| Crystal | Space group | System | Theory | Result |
|---|---|---|---|---|
| monoclinic CaNb₂S₆ | C2/m | - | DFT (PBEsol) | lowest optical phonon at the zone centre (negative if imaginary) 54.73 cm⁻¹ |
| orthorhombic MoPtAl | Cmmm | - | DFT (PBEsol) | lowest optical phonon at the zone centre (negative if imaginary) 44.94 cm⁻¹ |
| LaScOS2 | P4/nmm | - | MACE-MPA-0 (machine-learned potential) | lowest optical phonon at the zone centre (negative if imaginary) 51.75 cm⁻¹ |
| rhombohedral MoSi₄C₅ | R3m | - | MACE-MPA-0 (machine-learned potential) | lowest optical phonon at the zone centre (negative if imaginary) 100.8 cm⁻¹ |
| monoclinic B₂ClBr₅ | Pm | - | PET-MAD-S 1.6+D3(BJ) (machine-learned potential) | lowest optical phonon at the zone centre (negative if imaginary) 28.20 cm⁻¹ |
| trigonal SrTlO₆Br | P312 | - | DFT-LDA | lowest optical phonon at the zone centre (negative if imaginary) 22.56 cm⁻¹ |
| tetragonal Mg₃LaZr₂ | P4/mmm | - | DFT (PBEsol) | lowest optical phonon at the zone centre (negative if imaginary) 65.83 cm⁻¹ |
| monoclinic C₃H₃FN₂O₃ | P2₁/m | - | rVV10 | lowest optical phonon at the zone centre (negative if imaginary) 30.95 cm⁻¹ |
| orthorhombic Ir₂InB | Cmcm | - | PET-OMat-S (machine-learned potential) | lowest optical phonon at the zone centre (negative if imaginary) 52.56 cm⁻¹ |
| monoclinic Ca₅Cd | C2/m | - | DFT (PBEsol) | lowest optical phonon at the zone centre (negative if imaginary) 45.42 cm⁻¹ |
| TiNb2Pt4Al | R-3m | - | DFT (PBEsol) | lowest optical phonon at the zone centre (negative if imaginary) 45.00 cm⁻¹ |
| hexagonal FeGa₆Ge₂ | P-62m | - | MACE-MPA-0 (machine-learned potential) | lowest optical phonon at the zone centre (negative if imaginary) 51.33 cm⁻¹ |
| monoclinic Ga₂Al₂NP₃ | Cm | - | PET-OMat-S (machine-learned potential) | lowest optical phonon at the zone centre (negative if imaginary) 87.41 cm⁻¹ |
| ReFe | Pmma | - | PET-OMat-S (machine-learned potential) | lowest optical phonon at the zone centre (negative if imaginary) 71.97 cm⁻¹ |
| tetragonal MoNi₃Cu₄ | P-4m2 | - | PET-OMat-S (machine-learned potential) | lowest optical phonon at the zone centre (negative if imaginary) 120.9 cm⁻¹ |
| monoclinic InAl₃N₄ | Pm | +2% isotropic strain within the (001) plane | DFT (PBEsol) | lowest optical phonon at the zone centre (negative if imaginary) 135.5 cm⁻¹; mean electronic relative permittivity 5.363; long-wavelength refractive index (mean over directions) 2.316 |